Task: estimate the r2SCAN result for YAgOTe (space group R-3m).
Answer: atomic volume 20.9 Å³ per atom

Task: estimate the rVV10 result for AsCl2Br (space group P1) (at 8 GPa).
Answer: calculated direct band gap 1.508 eV

Q: What does optB86b-vdW give for Ca2MgAl2Se6 (space group P1) (remark: doubtful: it includes the strain energy of another functional's geometry)?
A: The formation energy referenced to the R3 phases of Mg3Al2Se6 and Ca3Al2Se6 is 38.55 meV per atom.

Task: estimate the HSE12 result for HfSi2GeO8 (space group Cmm2).
Answer: calculated band gap 5.21 eV

Task: estimate the PBEsol result for TlPbI3 (space group R-3).
Answer: enthalpy of formation -0.78 eV atom⁻¹

Q: What does MACE-MPA-0 (machine-learned potential) give for Ag3InAl2Se6 (space group I-4)?
A: The c44 is 19.28 GPa, the Poisson's ratio ν_H in the Hill approximation is 0.360, the v_L (polycrystal) is 3.631 km s⁻¹, the v_t (polycrystal) is 1.698 km s⁻¹ and the Debye temperature from elastic constants is 190.7 K.

Task: estimate the r2SCAN+D3(BJ) result for Co2AsPO8 (space group P-1).
Answer: calculated band gap 1.96 eV

Q: What does r2SCAN give for MgHg2O3 (space group P-3m1)?
A: The density of electronic states g(E) within roughly 0.2 eV on either side of the Fermi level is 0.200 states/eV per atom.

Q: What does PBEsol give for Rh2CuGe (space group P4/mmm)?
A: The B_0 is 226 GPa.

Task: estimate the r2SCAN result for Ag2CaSiTe4 (space group I-42m).
Answer: enthalpy of formation -0.50 eV atom⁻¹

Task: estimate the PET-OMat-S (machine-learned potential) result for SrCr2Sb2 (space group P-3m1).
Answer: atomic volume 28.2 Å³ per atom

Task: estimate the PBEsol result for TiRuRhMg (space group F-43m) (on the lattice of TiRuRhIn).
Answer: density of electronic states g(E) within roughly 0.2 eV on either side of the Fermi level 0.664 states/eV per atom, average electron speed at the Fermi level 4.571 10⁵ m/s, directionally averaged bare plasma frequency 5.242 eV and directionally averaged resistivity–mean free path product 9.077 10⁻¹⁶ Ω m²